Cl/Ru(0001) at a coverage of 4.0 atoms/nm², recoil ejection of RuCl from the surface, kick along the outward normal to the group fragment of 1 Ru and 1 Cl as a whole with ligands that it shared with its neighbours, which has 9 Ru-Ru and 2 Cl-Ru bonds to the surface and whose Ru lies 1.95 Å below the highest atom, 0.76 nm² cell at 0 K, one trajectory after a recoil of 9.425 eV by r2SCAN molecular dynamics → kinetic energy of the fragment of 1 Ru and 1 Cl along the normal (at 15.32 fs) 8.12 eV, kinetic energy of the fragment of 1 Ru and 1 Cl along the normal (at 31.47 fs) 6.59 eV, kinetic energy of the fragment of 1 Ru and 1 Cl along the normal (at 48.91 fs) 5.25 eV, kinetic energy of the fragment of 1 Ru and 1 Cl along the normal (at 69.03 fs) 3.93 eV, kinetic energy of the fragment of 1 Ru and 1 Cl along the normal (at 88.5 fs) 2.89 eV, kinetic energy of the fragment of 1 Ru and 1 Cl along the normal (at 119.14 fs) 1.75 eV